DFT results

crystal & system & functional & remark & enthalpy at 298 K relative to the separated reactants [kJ/mol] \\
\hline
product complex of the gas-phase ligand exchange Rh(EtCp)(cod) + AlH3 → RhH(cod) + AlH2(EtCp) & singlet; cod: 1,5-cyclooctadiene & PBE0-D3(BJ)//ωB97X-D3(BJ) & not checked against measurements & -100.6 \\
the reactant complex of the gas-phase abstraction Co(Me-amd)2 + H → Co(CH3NC(CH2)NCH3)(Me-amd) + H2 & quintet; Me-amd: N,N'-dimethylacetamidinate & ωB97M-V//ωB97X-D3(BJ) & not checked against measurements & 1.7 \\
the reactant complex of the gas-phase protolysis Rh(NH2)3F3 + NH3 → Rh(NH2)4F2 + HF & doublet & PBE0-D3(BJ)//ωB97X-D3(BJ) & not checked against measurements; spin-contaminated & -52.9 \\
precursor complex in the gas-phase ligand metathesis of Ru(CH3)F4 with Al(CH3)3 giving Ru(CH3)2F3 and Al(CH3)2F & spin multiplicity 4 & PBE0-D3(BJ)//ωB97X-D3(BJ) & not checked against measurements & -99.0 \\
an intermediate of the gas-phase protolysis Si(CH3)3(N(CH3)2) + HBr → SiBr(CH3)3 + HN(CH3)2 & singlet, whose only reacting bonds are the old Si-N and the new H-N & PBE0-D3(BJ)//ωB97X-D3(BJ) & not checked against measurements & -73.5 \\
product complex of the gas-phase silylation Ir(cod)Cp + SiH4 → Ir(SiH3)(cod) + CpH & singlet; cod: 1,5-cyclooctadiene & r2SCAN-D4//ωB97X-D3(BJ) & not checked against measurements & -10.6 \\
pre-reactive complex for the protonolysis reaction RhF6 + HCOOH → Rh(HCOO)F5 + HF in the gas phase & spin multiplicity 4 & ωB97M-V//ωB97X-D3(BJ) & not checked against measurements & -100.5 \\
the reactant complex of the gas-phase protolysis In(CH3O)2(CH3) + CH3OH → In(CH3O)3 + CH4 & singlet & ωB97M-V//ωB97X-D3(BJ) & not checked against measurements & -74.4 \\
product-side complex on the gas-phase ligand-exchange pathway from RuOF4 + TiCl4 to RuOClF3 + TiCl3F & total electron spin 0 & PW6B95-D3(BJ)//ωB97X-D3(BJ) & not checked against measurements & -82.0 \\
the reactant complex of the gas-phase insertion ReCl5 + SiF2 → Re(SiClF2)Cl4 & triplet & PBE0-D3(BJ)//ωB97X-D3(BJ) & not checked against measurements; strong spin-orbit coupling is left out & -23.1 \\
product complex of the gas-phase protolysis Ta((CH3)3CN)(N(CH3)2)3 + CH3CH(CH3)OH → Ta(CH3CH(CH3)O)((CH3)3CN)(N(CH3)2)2 + HN(CH3)2 & total electron spin 0 & ωB97M-V//ωB97X-D3(BJ) & not checked against measurements & -122.3 \\
product complex of the gas-phase ligand exchange Hf(N(CH3)2)3Cp + Si2H6 → HfH(N(CH3)2)2Cp + CH3N(CH3)SiH2SiH3 & total electron spin 0 & PBE0-D3(BJ)//ωB97X-D3(BJ) & not checked against measurements & 3.6 \\
precursor complex in the gas-phase ligand metathesis of AlH(CH3)2 with SiCl(CH3)3 giving AlH(CH3)Cl and Si(CH3)4 & total electron spin 0 & ωB97M-V//ωB97X-D3(BJ) & not checked against measurements & -41.6 \\
intermediate in the gas-phase ligand-exchange reaction TaH2Br3 + AlH3 → TaH3Br2 + AlH2Br & singlet spin state, old bonds retained alongside the new & ωB97M-V//ωB97X-D3(BJ) & not checked against measurements & -130.8 \\
precursor complex in the gas-phase ligand metathesis of SiH(OCH3)3 with BH3 giving SiH2(OCH3)2 and BH2OCH3 & total electron spin 0 & ωB97M-V//ωB97X-D3(BJ) & not checked against measurements & -76.5 \\
the product complex of the gas-phase ligand exchange Co(Me-amd)2 + AlCl3 → Co(Me-amd)Cl + Al(Me-amd)Cl2 & quartet; Me-amd: N,N'-dimethylacetamidinate & r2SCAN-D4//ωB97X-D3(BJ) & not checked against measurements & -279.0 \\